PBE+D3(BJ) gives an I-for-Te substitution in monoclinic ordered SnS1.25Te0.5Se0.25 in Cm, #8 (25% I-doped) a D(E) averaged from about 0.4 eV below to about 0.4 eV above E_F of 0.175 states/eV per atom. DFT-PBE predicts that the neutral Cu interstitial in rhombohedral Ga2NAs in R3m, #160 (simulation box of 28 atoms) has a D(E) averaged from about 0.4 eV below to about 0.4 eV above E_F of 0.165 states/eV per atom.